Calculated properties

| Compound | Space group | System | Functional | Theoretical energy gap [eV] | experimental value |
|---|---|---|---|---|---|
| intermetallic NbNi$_3$ | - | (0001) film, about 13 Å thick, with Ti for the outermost Nb | HSE06 | 0.00 | - |
| aluminum carbide (Al$_2$C) | P-3m1, no. 164 | (11-20) slab, 4.6 Å film | HSE06 | 0.00 | - |
| barium scandium gold sulfide (BaScAuS$_3$) | P2$_1$/m, no. 11 | (010) slab, 9.8 Å film | r2SCAN+rVV10 | 1.33 | - |
| intermetallic Mg$_3$Rh$_2$NiIn$_3$ | P-62m, no. 189 | (10-10) slab, 13.1 Å film | r2SCAN+rVV10 | 0.00 | - |
| rubidium iridium telluride (RbIrTe$_2$) | R-3m, no. 166 | - | WC | 0.72 | - |
| MgCdZnTe3 | Cm | - | HSE06 | 2.21 | - |
| intermetallic Ag$_7$In$_6$ | R-3m, no. 166 | (10-11) slab, 9.6 Å film | r2SCAN | 0.00 | - |
| zirconium germanide (ZrGe) | Cmcm, no. 63 | (010) slab, 5.0 Å film | r2SCAN+SOC | 0.00 | bulk ZrGe (Pnma): band gap 0 eV (metallic, no gap) |
| Ba$_2$PI | R-3m, no. 166 | (11-20) slab, 11.7 Å film | HSE06 | 1.69 | - |
| YAu3Ga2 | C2/m | (100) surface, 22.9 Å film | r2SCAN | 0.00 | - |
| hafnium chromium silicide (HfCrSi) | Pnma, no. 62 | (001) slab, 11.7 Å film | HSE06 | 0.00 | - |
| MgZn2P2 | P-3m1 | (11-20) surface, 3.9 Å film | PBEsol | 1.44 | - |